First-principles data

When the reactant complex of the gas-phase protolysis Al(C2H5)3 + CH3SH → Al(C2H5)2(CH3S) + C2H6 (singlet) is calculated with ωB97M-V//ωB97X-D3(BJ) (remark: not checked against measurements), the enthalpy relative to the separated reactants at 298 K is -60.3 kJ mol⁻¹.
We ran HSE06 on a defect pair of an Y atom occupying a Hf lattice site and a W atom occupying a Hf lattice site in hafnium zirconium oxide (HfZrO$_4$) (#7) (ordered alloy, lowest-energy configuration for each charge state) (remark: the supercell may bias an open shell's anisotropy; not checked against measurements) and found that its (+1/0) charge transition level above the VBM at -1.5% hydrostatic volume change is 3.272 eV, its (+1/0) charge transition level above the VBM at +1.5% hydrostatic volume change is 3.281 eV, its thermodynamic transition level ε(+1/0) relative to the valence band maximum under -2% biaxial strain in the (001) plane is 3.242 eV, its Fermi level above E$_V$ at which the stable charge state changes between +1 and 0, at -1% strain under uniaxial stress along [100] is 3.226 eV and its Fermi level above E$_V$ at which the stable charge state changes between +1 and 0, at +1% strain under uniaxial stress along [100] is 3.314 eV.
We ran harmonic transition-state theory on rev-vdW-DF2 on the loss of one F atom from adsorbed RhF$_6$ to the Rh(111) surface, leaving RhF$_5$* and F*, at a hydrogen precoverage of 9.9 atoms per nm² (slab area 1.01 × 10⁻¹⁴ cm² per cell) (remark: this method missed its lab check on clean surfaces' barriers; may be too fast, as any rise to the separated fragments isn't counted) and found that its log10 of the forward rate constant in s⁻¹ at 200 °C is 5.9, its log10 of the forward rate constant in s⁻¹ at 300 °C is 7.1 and its log10 of the forward rate constant in s⁻¹ at 400 °C is 8.0.
When a Pca2_1 ZrO$_2$ (010) slab in vacuum (6 cation layers) (polar axis c, 2×1 cell, bare, doped with 2 N for O and 1 O vacancy per 54 Å² cell, dopants in the middle layers) is calculated with r2SCAN+rVV10 (remark: not checked against measurements; includes a rearrangement of a face), the reaction energy for N doping by NH$_3$ with H$_2$O given off is 2.704 eV per N and the magnitude of the doping-induced change in the vacuum-level step is 0.01 eV.